First-principles data

We ran MACE-MPA-0 (machine-learned potential) on CoRu3Ti3W (P4mm) and found that its shear modulus (Hill average) is 81.38 GPa, its Young's modulus (Hill average) is 219.1 GPa, its elastic constant C11 is 354.5 GPa, its elastic constant C12 is 147.1 GPa, its elastic constant C13 is 203.8 GPa and its elastic constant C33 is 318.5 GPa.
When Al4RhScSn (P4/mmm) (under biaxial strain of +1% in the (100) plane) is calculated with HISS, the density of states within about 0.2 eV of the Fermi level is 0.239 states/eV per atom, the energy relative to the unstrained cell is 2.447 meV/atom and the mean in-plane stress, positive in tension is 2.260 GPa.
When C8O4Te2 (Pnnm) (+3% biaxial strain in (001), no Poisson relaxation) is calculated with vdW-DF-cx, the calculated band gap is 1.0 eV.
We ran HSE06+D3(BJ) on Se2Si (P63/mmc) (remark: doubtful: it includes the strain energy of another functional's geometry) and found that its energy relative to the C2221 structure is 398.2 meV/atom.
When C40 Si2Ti is calculated with PET-OMat-S (machine-learned potential), the formation energy is -0.5 eV per atom. Measurements on Si2Ti (orthorhombic, Fddd) find a formation enthalpy of -42.9 kcal/mol.
We ran PBEsol on CaRuPb2O6 (R-3) (+3% uniaxial strain along [1-100]) and found that its net magnetic moment is 0.1 μB per atom.
When CGe7Si2 (R3m) (at 12 GPa) is calculated with GFN1-xTB (tight binding), the volume is 19 Å³ per atom.
We ran MACE-MPA-0 (machine-learned potential) on MgSe6Zn5 (R32) and found that its volume is 24 Å³ per atom.
We ran r²SCAN on Cd3BeS3Se (P4/mmm) and found that its volume is 20 Å³ per atom.
When C3Cr5Ga2 (R-3m) is calculated with PBEsol, the density of states within about 0.2 eV of the Fermi level is 0.982 states/eV per atom, the spin polarisation near the Fermi level is 7.00 % and the largest spin moment on one atom is 0.348 μB.
When Ni12Ag3Sn (P4/mmm) is calculated with TM, the net magnetic moment is 0.3 μB per atom.
When FeLiMgO3 (Imm2) (uniaxial strain ∥ [001]: +0.75%) is calculated with r²SCAN, the mean electron effective mass is 3.35 electron masses.
We ran PBEsol on MnPdS2 (R-3m) and found that its lattice constant a is 3.108 Å, its lattice constant c is 21.77 Å, its density is 6.167 g/cm³ and its mean distance to the nearest neighbour is 2.258 Å.
We ran PBEsol on Ag2NiPbO4 (P2/m) (on the lattice of Na2NiPbO4) and found that its density of states within about 0.2 eV of the Fermi level is 0.238 states/eV per atom, its spin polarisation near the Fermi level is 60.54 % and its largest spin moment on one atom is 1.291 μB.
When delafossite CuLaO2 (R-3m) is calculated with PBEsol (remark: doubtful), the hole mass (harmonic mean over directions) is 1.940 m_e.
We ran HSE06+D3 on Hf3Pt2S7Se3 (P3m1) (remark: doubtful: two programs disagree under rev-vdW-DF2) and found that its calculated band gap is 0.7 eV.
When AuSbAs (P213) (at 4 GPa) is calculated with N12 (remark: doubtful), the refractive index at 589 nm is 3.692 and the extinction coefficient at 589 nm is 4.281.
We ran LDA on AuMg2Sc2 (I4/mmm) (remark: doubtful: it includes the strain energy of another functional's geometry) and found that its formation energy is -0.3 eV per atom.
When BeHg6Te7 (R3) is calculated with PBEsol, the lowest optical phonon at the zone centre (negative if imaginary) is 26.65 cm⁻¹.
We ran HLE17 on Cl6LuNa3 (R3) (remark: doubtful) and found that its hole mass (harmonic mean over directions) is 6.709 m_e.
We ran rVV10 on C16H8N2 (P-1) (at 2 GPa) and found that its hole mass (harmonic mean over directions) is 2.060 m_e.
When Br (I4/mmm) is calculated with rev-vdW-DF2, the density of states within about 0.2 eV of the Fermi level is 0.449 states/eV per atom and the mean Fermi velocity is 12.22 10⁵ m/s.
When GeInP (P3m1) is calculated with r2SCAN+D3(BJ), the volume is 24 Å³ per atom.
When AgFe2SbTe4 (Aem2) (under biaxial strain of +2.4% in the (001) plane) is calculated with LDA, the net magnetic moment is 0.0 μB per atom.